Calculated properties

At the DFT (LDA) level, wurtzite Al0.75Sc0.25N with Si on 2.08% of the cation sites and C on 2.08% of the anion sites (stress-free, one quasi-random Al35Sc12SiCN47 cell, uniform polarization reversal through the layered hexagonal structure) (remark: the same calculation in r2SCAN+rVV10 missed its lab check; real films switch at far lower fields) shows an intrinsic Ec from the steepest slope of the path (forward) of 12.9 MV/cm and an ideal coercive field from the steepest point of the switching energy profile, backward of 12.2 MV/cm.
According to ωB97M-V/C-PCM//B3LYP-D4, Si–O bond cleavage in SiF3-OAl(OH)2(H2O) (aluminum silicate cluster model) by HF in aqueous solution (extra explicit waters: 3, etchant: 1 M, mechanism: associative) (remark: this method missed its lab check; in ωB97M-V/SMD it lies below a neighboring minimum, so is no barrier from that side; includes the metal's uptake of water; the metal may hold too few waters; forms with a further bridge, which can be much lower, were left out) has a relative Gibbs energy of TS4 (hydrogen transfer, 25 °C, separated reactants taken as zero) of -25.4 kJ mol⁻¹.
According to DFT (r2SCAN), a free-standing 3.1 nm thick (111) film of TiSi2 in Fddd (with a the shortest axis and c the longest, 50 atomic layers, both faces Si-terminated and cut 0.28 Å above the next Si layer, 300 K, current along [1-10], by projection on atomic spheres) (remark: partly reconstructed from the ideal cut) has a relative contribution of atomic layer 7 from the top (silicon) to the ballistic conductance of 0.5 %, a relative contribution of atomic layer 8 from the top (silicon) to the ballistic conductance of 0.6 %, a relative contribution of atomic layer 9 from the top (silicon) to the ballistic conductance of 0.6 %, a relative contribution of atomic layer 10 from the top (titanium) to the ballistic conductance of 4.6 %, a relative contribution of atomic layer 11 from the top (titanium) to the ballistic conductance of 4.5 % and a relative contribution of atomic layer 12 from the top (silicon) to the ballistic conductance of 0.4 %.
At the transition-state theory on PBEsol with r2SCAN+rVV10's prefactor level, an isolated Co adatom on Cu(100) with 25% Bi in the top layer (remark: not checked against measurements; the adatom is metastable, as it's lower once it enters or rearranges the surface; the added element's arrangement is assumed; the prefactor is assumed, and may be tenfold off) shows a single-path rate of place exchange between adatom and surface atom at 25 °C of 3.3e+10 s⁻¹ and a single-path rate of place exchange between adatom and surface atom at 100 °C of 8.3e+10 s⁻¹.